Crystal  Symmetry  System  Theory  Distance between the film's outermost nuclei other than H [Å]  Shortest distance between two atoms other than H [Å]
SiGe (11-20) surface  P3m1, #156  H-passivated thin film, t = 3.9 Å  PBEsol  1.990  2.343
BC8 Si (110) surface  -  H-passivated thin film, t = 4.7 Å  r2SCAN  4.559  2.306